Simulation summary

* bulk BP (F-43m) in which 1.56% of the boron sites are occupied by silicon (impurity density 6.7×10²⁰ cm⁻³), neutral dopants in a periodic supercell, undoped r2SCAN lattice parameters: r2SCAN (remark: not checked against measurements) mean linear lattice strain if the cell were freed 0.252 %, linear lattice strain per dopant density 3.76 Å³, calculated change in the band gap from the dopants' lattice strain alone 0.010 eV
* C-doped cubic BN (F-43m) with 1.56% of the B sites substituted (1.3×10²¹ cm⁻³), neutral dopant in a 3m configuration, repeated periodically, cell clamped at the dopant-free r2SCAN lattice: r2SCAN (remark: not checked against measurements) mean linear lattice strain if the cell were freed 0.054 %, linear lattice strain per dopant density 0.41 Å³, calculated change in the band gap from the dopants' lattice strain alone -0.002 eV